DFT results

formula	case	functional	remark	energy of removal at the most favourable site found, using surface ligands where any are needed [eV]
monolayer H-terminated Si(110) (one H per top Si atom) after adsorbing 4.8 HF molecules per nm²	removal of one surface atom as SiF2(g), periodic surface cell, 1.25 nm² in area	RPBE//r2SCAN+rVV10	not checked against measurements; a rebuilt layer, which a real surface needn't reach; an upper bound	1.36